First-principles data

Task: estimate the r2SCAN meta-GGA result for a Si dangling bond (backed by two Si and one Ge) near the interface of HfO2/SiO2 on Si0.75Ge0.25(001) strained to Si (0.5 Å into the Si0.75Ge0.25 from interface 1, the upper (001) face of Si0.75Ge0.25 against SiO2) (remark: one site in one model; one charge is only metastable; the same calculation in HSE06 failed its lab check on Si and SiC).
Answer: E(+1/0) − EV, with EV of Si0.75Ge0.25 -0.27 eV

Q: What does scalar-relativistic r²SCAN give for the Se–Bi pair (neutral atoms, isolated) (energetically most favorable electronic state identified)?
A: The E_HOMO at R = 1.4 Å is -2.90 eV, the E_HOMO at R = 1.5 Å is -3.04 eV, the E_HOMO at R = 1.6 Å is -3.18 eV, the E_HOMO at R = 1.8 Å is -3.52 eV, the E_HOMO at R = 2 Å is -3.88 eV and the E_HOMO at R = 2.2 Å is -4.25 eV.